Relaxed structures from a DFT study of these cases, among others:
- the reaction HF(g) → HF(surface, split or whole) on initially bare α-Al2O3(1-102), after adsorbing 0.8 HF per nm²
- the reaction HF(g) → HF(surface, split or whole) on initially bare α-Al2O3(1-102), after adsorbing 1.6 HF per nm²
- the removal of one surface atom as H2O(g) on initially bare α-Al2O3(1-102), after adsorbing 1.6 HF per nm²
- the reaction HF(g) → HF(surface, split or whole) on initially bare α-Al2O3(1-102), after adsorbing 4.1 HF per nm²
- the removal of one surface atom as AlF3(g) on initially bare α-Al2O3(1-102), after adsorbing 4.1 HF per nm²
- the removal of one surface atom as H2O(g) on initially bare α-Al2O3(1-102), after adsorbing 4.1 HF per nm²
- the reaction HF(g) → HF(surface, split or whole) on initially bare α-Al2O3(1-102), after adsorbing 6.6 HF per nm²
- the removal of one surface atom as AlF3(g) on initially bare α-Al2O3(1-102), after adsorbing 6.6 HF per nm²

They can include metastable forms and reference structures, such as a clean host or a free molecule. Learned potentials proposed many of the starting structures, and made any amorphous part.

The surface at one coverage (Al60F15H15O90), relaxed in r2SCAN+rVV10 with the first 50 atoms held:
180
Lattice="10.7983 0 0 0.6738 11.2722 0 0 0 28" pbc="T T F"
O 1.942 0.214 2
O 6.597 0.615 2
O 8.556 2.468 2
O 2.412 2.869 2
O 4.371 4.723 2
O 9.026 5.123 2
O 10.985 6.977 2
O 4.841 7.378 2
O 6.8 9.231 2
O 0.657 9.632 2
Al 8.32 0.701 2.405
Al 1.066 1.7 2.405
Al 4.136 2.955 2.405
Al 7.68 3.955 2.405
Al 10.75 5.21 2.405
Al 3.495 6.209 2.405
Al 6.565 7.464 2.405
Al 10.109 8.464 2.405
Al 2.38 9.719 2.405
Al 5.924 10.718 2.405
O 10.227 0.906 2.92
O 4.373 1.151 2.92
O 6.042 3.16 2.92
O 10.987 3.405 2.92
O 1.858 5.415 2.92
O 6.802 5.66 2.92
O 8.472 7.669 2.92
O 2.617 7.914 2.92
O 4.287 9.924 2.92
O 9.231 10.169 2.92
Al 2.884 0.315 3.686
Al 6.163 1.457 3.686
Al 9.498 2.569 3.686
Al 1.979 3.712 3.686
Al 5.314 4.824 3.686
Al 8.592 5.966 3.686
Al 1.129 7.078 3.686
Al 4.408 8.221 3.686
Al 7.743 9.333 3.686
Al 11.021 10.475 3.686
O 7.975 1.323 4.135
O 1.775 1.754 4.135
O 3.791 3.577 4.135
O 8.389 4.008 4.135
O 10.404 5.831 4.135
O 4.204 6.263 4.135
O 6.22 8.086 4.135
O 10.818 8.517 4.135
O 2.035 10.34 4.135
O 6.633 10.772 4.135
O 5.488 1.72 5.403
O 10.088 2.162 5.41
O 1.299 3.977 5.408
O 5.914 4.418 5.4
O 7.925 6.233 5.409
O 1.717 6.676 5.415
O 3.723 8.479 5.409
O 8.339 8.921 5.408
O 10.353 10.74 5.412
O 4.148 11.172 5.412
Al 8.594 0.929 5.795
Al 1.101 2.056 5.804
Al 4.416 3.177 5.8
Al 7.711 4.317 5.801
Al 11.034 5.441 5.797
Al 3.531 6.571 5.799
Al 6.838 7.686 5.803
Al 10.141 8.816 5.804
Al 2.666 9.937 5.798
Al 5.96 11.069 5.802
O 7.1 0.102 6.501
O 1.232 0.34 6.521
O 2.908 2.345 6.508
O 7.848 2.609 6.527
O 9.531 4.621 6.524
O 3.649 4.853 6.457
O 5.338 6.866 6.514
O 10.282 7.117 6.543
O 1.162 9.119 6.539
O 6.073 9.35 6.481
Al 3.057 0.647 7.195
Al 6.334 1.766 7.219
Al 9.651 2.925 7.198
Al 2.199 4.018 7.206
Al 5.448 5.15 7.183
Al 8.777 6.272 7.226
Al 1.301 7.417 7.22
Al 4.614 8.506 7.248
Al 7.877 9.667 7.189
Al 11.211 10.774 7.207
O 9.463 0.972 7.543
O 5.266 3.222 7.534
O 1.106 5.485 7.547
O 4.856 0.536 7.573
O 0.661 2.799 7.571
O 7.273 5.077 7.574
O 3.103 7.307 7.604
O 7.702 7.728 7.556
O 9.708 9.576 7.575
O 3.521 9.972 7.56
O 4.744 5.381 8.803
O 7.146 9.895 8.814
O 2.343 0.864 8.892
O 6.962 1.304 8.917
O 8.947 3.177 8.927
O 2.761 3.623 8.897
O 9.389 5.828 8.948
O 0.617 7.655 8.967
O 5.178 8.109 8.994
O 0.969 10.371 8.966
Al 8.752 1.29 9.166
Al 0.441 5.736 9.201
Al 2.822 10.268 9.207
Al 5.525 0.048 9.287
Al 1.317 2.361 9.257
Al 4.647 3.628 9.296
Al 7.71 4.655 9.302
Al 3.806 6.769 9.291
Al 7.1 8.142 9.277
Al 10.247 9.112 9.278
O 6.398 3.688 9.941
O 10.526 1.562 9.981
O 4.703 1.843 9.995
O 0.493 4.098 9.994
O 8.861 8.26 9.965
O 4.618 10.603 10.034
O 9.565 10.894 10.026
O 2.209 6.053 10.072
O 7.148 6.414 10.116
O 2.936 8.618 10.066
Al 9.852 3.207 10.63
Al 8.934 6.613 10.606
H 8.748 10.755 10.558
Al 3.232 1.05 10.668
Al 6.412 2.089 10.703
Al 1.516 7.715 10.727
Al 4.64 8.899 10.75
Al 11.329 11.132 10.741
Al 2.247 4.21 10.784
O 2.098 2.385 10.936
O 6.395 0.245 11.035
F 8.29 2.057 11.024
F 4.018 4.202 11.024
O 8.769 4.662 11.046
F 2.331 11.032 10.992
F 10.69 6.538 11.059
F 6.451 8.647 11.072
O 11.195 9.193 11.062
O 4.631 6.961 11.153
H 8.189 4.535 11.816
Al 6.413 6.747 11.843
H 6.579 11.252 11.82
H 4.075 6.615 11.878
H 10.614 9.076 11.886
F 8.264 6.922 12.243
F 10.284 0.316 12.353
O 3.788 0.716 12.399
F 6.041 2.633 12.354
O 10.38 2.956 12.414
F 1.636 4.662 12.353
F 6.391 5.059 12.362
F 4.281 9.414 12.357
O 1.924 7.307 12.468
H 10.484 2 12.628
H 0.408 3.442 12.638
H 1.768 6.351 12.639
H 4.281 11.105 12.771
H 3.795 1.509 13.041
H 8.933 8.563 13.236
O 9.761 9.056 13.182
F 6.051 7.494 13.317
H 2.584 7.634 13.267
Al 5.199 3.965 13.379
F 4.175 5.358 13.4
F 3.902 2.829 13.598
H 9.628 9.929 13.563
H 4.239 8.233 13.952
O 3.471 7.759 14.314
H 3.812 6.85 14.408
F 6.15 3.895 14.734
